{"formula": "calcium bismuth oxide CaBi2O4", "sg": "C2/m", "xc": "r2SCAN+rVV10", "r2SCAN Boltzmann-transport lattice thermal conductivity κl along the best-conducting direction at 300 K [W m⁻¹ K⁻¹]": 6.35}
{"formula": "alpha-Al2O3", "xc": "r²SCAN", "r2SCAN Boltzmann-transport lattice thermal conductivity κl along the best-conducting direction at 300 K [W m⁻¹ K⁻¹]": 38.19, "κL(isotopically pure)/κL(natural) − 1 (r2SCAN, 300 K) [%]": 0.15}
{"formula": "Sr3SiO", "sg": "Pnma", "xc": "r2SCAN+rVV10", "r2SCAN Boltzmann-transport lattice thermal conductivity κl along the best-conducting direction at 300 K [W m⁻¹ K⁻¹]": 2.87}
{"formula": "MgSnAsP", "sg": "I212121", "xc": "r²SCAN", "r2SCAN Boltzmann-transport lattice thermal conductivity κl along the best-conducting direction at 300 K [W m⁻¹ K⁻¹]": 13.88}
{"formula": "CuIn2PS2", "sg": "I-4m2", "xc": "r²SCAN", "r2SCAN Boltzmann-transport lattice thermal conductivity κl along the best-conducting direction at 300 K [W m⁻¹ K⁻¹]": 8.74}
{"formula": "chalcopyrite CuGaTe2", "case": "temperature: 300", "xc": "r²SCAN", "r2SCAN Boltzmann-transport lattice thermal conductivity κl along the best-conducting direction at 300 K [W m⁻¹ K⁻¹]": 11.87, "direction-averaged phonon thermal conductivity of the isotopically pure crystal at 300 K from the Boltzmann transport equation with r2SCAN [W m⁻¹ K⁻¹]": 12.09, "4ph scattering rate Γ_4ph normalised by the total rate for heat-carrying modes at 300 K (BTE with r2SCAN force constants) [%]": 14.7, "mean free path above which phonons carry half of the heat at 300 K (Boltzmann transport, r²SCAN) [nm]": 178.5, "BTE-calculated LTC along the a axis at 300 K using r2SCAN [W m⁻¹ K⁻¹]": 11.84, "κph(300 K) parallel to b from the Peierls–Boltzmann equation at the r²SCAN level [W m⁻¹ K⁻¹]": 11.84, "measured": "thermal conductivity 0.064 W/(cm K) (chalcopyrite)"}
{"formula": "LaHS", "sg": "P63/mmc", "xc": "r²SCAN", "r2SCAN Boltzmann-transport lattice thermal conductivity κl along the best-conducting direction at 300 K [W m⁻¹ K⁻¹]": 13.04}
{"formula": "Mg2Ge2As3P", "sg": "C2", "xc": "r²SCAN", "r2SCAN Boltzmann-transport lattice thermal conductivity κl along the best-conducting direction at 300 K [W m⁻¹ K⁻¹]": 15.39, "direction-averaged phonon thermal conductivity of the isotopically pure crystal at 300 K from the Boltzmann transport equation with r2SCAN [W m⁻¹ K⁻¹]": 14.57, "4ph scattering rate Γ_4ph normalised by the total rate for heat-carrying modes at 300 K (BTE with r2SCAN force constants) [%]": 7.5, "mean free path above which phonons carry half of the heat at 300 K (Boltzmann transport, r²SCAN) [nm]": 179.6, "BTE-calculated LTC along the a axis at 300 K using r2SCAN [W m⁻¹ K⁻¹]": 15.18, "κph(300 K) parallel to b from the Peierls–Boltzmann equation at the r²SCAN level [W m⁻¹ K⁻¹]": 13.92}
{"formula": "cadmium zinc sulfide CdZn2S3", "sg": "Cc", "xc": "r²SCAN", "r2SCAN Boltzmann-transport lattice thermal conductivity κl along the best-conducting direction at 300 K [W m⁻¹ K⁻¹]": 11.38}
{"formula": "ilmenite-type MgGeO3", "sg": "R-3", "xc": "r²SCAN", "r2SCAN Boltzmann-transport lattice thermal conductivity κl along the best-conducting direction at 300 K [W m⁻¹ K⁻¹]": 18.24, "κL(isotopically pure)/κL(natural) − 1 (r2SCAN, 300 K) [%]": 2.71}
{"formula": "ordered Ga0.5Al0.5Sb", "sg": "P-4m2", "xc": "r²SCAN", "r2SCAN Boltzmann-transport lattice thermal conductivity κl along the best-conducting direction at 300 K [W m⁻¹ K⁻¹]": 45.14, "κL(isotopically pure)/κL(natural) − 1 (r2SCAN, 300 K) [%]": 2.14}
{"formula": "Zr3WN6", "sg": "Cmc21", "xc": "r²SCAN", "r2SCAN Boltzmann-transport lattice thermal conductivity κl along the best-conducting direction at 300 K [W m⁻¹ K⁻¹]": 7.72}
{"formula": "AlSiO3", "sg": "P-31m", "xc": "r²SCAN", "r2SCAN Boltzmann-transport lattice thermal conductivity κl along the best-conducting direction at 300 K [W m⁻¹ K⁻¹]": 68.52}
{"formula": "lanthanum praseodymium gallium oxide LaPr3Ga4O12", "sg": "Pm", "xc": "r²SCAN", "r2SCAN Boltzmann-transport lattice thermal conductivity κl along the best-conducting direction at 300 K [W m⁻¹ K⁻¹]": 6.17}
{"formula": "Si2Se", "sg": "Cmcm", "case": "temperature: 300, grain: 1", "xc": "r2SCAN+rVV10", "remark": "without scattering by electrons", "r2SCAN Boltzmann-transport lattice thermal conductivity κl along the best-conducting direction at 300 K [W m⁻¹ K⁻¹]": 31.70, "direction-averaged phonon thermal conductivity of the isotopically pure crystal at 300 K from the Boltzmann transport equation with r2SCAN [W m⁻¹ K⁻¹]": 21.90, "BTE-calculated LTC along the a axis at 300 K using r2SCAN [W m⁻¹ K⁻¹]": 26.91, "κph(300 K) parallel to b from the Peierls–Boltzmann equation at the r²SCAN level [W m⁻¹ K⁻¹]": 2.02, "lattice thermal conductivity along the c axis at 300 K (BTE, r2SCAN) [W m⁻¹ K⁻¹]": 31.70}
{"formula": "orthorhombic InVO4", "xc": "r²SCAN", "r2SCAN Boltzmann-transport lattice thermal conductivity κl along the best-conducting direction at 300 K [W m⁻¹ K⁻¹]": 14.90}
{"formula": "CuGa3As2Se2", "sg": "P-4m2", "xc": "r²SCAN", "r2SCAN Boltzmann-transport lattice thermal conductivity κl along the best-conducting direction at 300 K [W m⁻¹ K⁻¹]": 12.37}
{"formula": "copper magnesium indium sulfide CuMg2InS4", "sg": "Pmn21", "case": "temperature: 300", "xc": "r²SCAN", "r2SCAN Boltzmann-transport lattice thermal conductivity κl along the best-conducting direction at 300 K [W m⁻¹ K⁻¹]": 6.90, "direction-averaged phonon thermal conductivity of the isotopically pure crystal at 300 K from the Boltzmann transport equation with r2SCAN [W m⁻¹ K⁻¹]": 6.33, "4ph scattering rate Γ_4ph normalised by the total rate for heat-carrying modes at 300 K (BTE with r2SCAN force constants) [%]": 14.1, "mean free path above which phonons carry half of the heat at 300 K (Boltzmann transport, r²SCAN) [nm]": 146.6, "BTE-calculated LTC along the a axis at 300 K using r2SCAN [W m⁻¹ K⁻¹]": 6.90, "κph(300 K) parallel to b from the Peierls–Boltzmann equation at the r²SCAN level [W m⁻¹ K⁻¹]": 5.40}
{"formula": "strontium phosphide Sr3P2", "sg": "I-42d", "xc": "r2SCAN+rVV10", "r2SCAN Boltzmann-transport lattice thermal conductivity κl along the best-conducting direction at 300 K [W m⁻¹ K⁻¹]": 1.39}
{"formula": "bismuth tantalum oxide BiTaO4", "sg": "Pnna", "xc": "r²SCAN", "r2SCAN Boltzmann-transport lattice thermal conductivity κl along the best-conducting direction at 300 K [W m⁻¹ K⁻¹]": 4.24}
{"formula": "MgSb2O6", "sg": "P42/mnm", "xc": "r²SCAN", "r2SCAN Boltzmann-transport lattice thermal conductivity κl along the best-conducting direction at 300 K [W m⁻¹ K⁻¹]": 33.09}
{"formula": "bismuth scandium oxide BiScO3", "sg": "C2/c", "xc": "r²SCAN", "r2SCAN Boltzmann-transport lattice thermal conductivity κl along the best-conducting direction at 300 K [W m⁻¹ K⁻¹]": 3.00}
{"formula": "indium niobium oxide InNb3O9", "sg": "Cc", "case": "temperature: 300", "xc": "r²SCAN", "r2SCAN Boltzmann-transport lattice thermal conductivity κl along the best-conducting direction at 300 K [W m⁻¹ K⁻¹]": 4.69, "direction-averaged phonon thermal conductivity of the isotopically pure crystal at 300 K from the Boltzmann transport equation with r2SCAN [W m⁻¹ K⁻¹]": 4.11, "4ph scattering rate Γ_4ph normalised by the total rate for heat-carrying modes at 300 K (BTE with r2SCAN force constants) [%]": 4.6, "mean free path above which phonons carry half of the heat at 300 K (Boltzmann transport, r²SCAN) [nm]": 35.5, "BTE-calculated LTC along the a axis at 300 K using r2SCAN [W m⁻¹ K⁻¹]": 3.47, "κph(300 K) parallel to b from the Peierls–Boltzmann equation at the r²SCAN level [W m⁻¹ K⁻¹]": 4.17}
{"formula": "barium zirconium oxide Ba4Zr3O10", "sg": "I4/mmm", "xc": "r²SCAN", "r2SCAN Boltzmann-transport lattice thermal conductivity κl along the best-conducting direction at 300 K [W m⁻¹ K⁻¹]": 3.54}